Task: estimate the r2SCAN+rVV10 result for PtCa in Pm-3m, no. 221.
Answer: ΔE vs. competing phases 33 meV per atom and density of states at the Fermi level 0.24 per eV per atom

Task: estimate the r²SCAN result for NaLa8H8S6 in R-3m.
Answer: ΔE vs. competing phases 18 meV per atom and density of states at the Fermi level 0.10 per eV per atom

Q: What does r²SCAN give for Mo2Hf3C4 in C2/m, no. 12?
A: The ΔE vs. competing phases is 49 meV per atom and the density of states at the Fermi level is 0.40 per eV per atom.

Q: What does r²SCAN give for BaIr3B2 in P6/mmm?
A: The ΔE vs. competing phases is 68 meV per atom and the density of states at the Fermi level is 0.18 per eV per atom.

Q: What does r²SCAN give for MgSrGeO4 in Pnma, no. 62?
A: The ΔE vs. competing phases is 22 meV per atom.

Q: What does r2SCAN+D4 give for TiNF in R-3m, no. 166?
A: The ΔE vs. competing phases is 200 meV per atom.

Q: What does r²SCAN give for CaSbO2I in Cmcm, no. 63?
A: The ΔE vs. competing phases is -28 meV per atom.

Q: What does r²SCAN give for FeLaH7 in R3m, no. 160?
A: The ΔE vs. competing phases is -2 meV per atom.

Q: What does r²SCAN give for KLiO in P4/nmm?
A: The ΔE vs. competing phases is 18 meV per atom.

Task: estimate the r²SCAN result for AgLaSi in P63/mmc, no. 194.
Answer: ΔE vs. competing phases -23 meV per atom and density of states at the Fermi level 0.15 per eV per atom

Q: What does r2SCAN+rVV10 give for KCl3 in Pnnm?
A: The ΔE vs. competing phases is 19 meV per atom.

Q: What does r2SCAN+rVV10 give for Cd2PO5H in P-1, no. 2?
A: The ΔE vs. competing phases is 26 meV per atom.

Task: estimate the r²SCAN result for La8Sb7 in Fm-3m, no. 225.
Answer: ΔE vs. competing phases 51 meV per atom

Q: What does r2SCAN+rVV10 give for cubic perovskite SrLiF3?
A: The ΔE vs. competing phases is 28 meV per atom.

Task: estimate the r2SCAN+rVV10 result for InTiSeBr5 in P2.
Answer: ΔE vs. competing phases 40 meV per atom

Task: estimate the r2SCAN+rVV10 result for PbInAu3 in P-3m1, no. 164.
Answer: ΔE vs. competing phases 51 meV per atom and density of states at the Fermi level 0.32 per eV per atom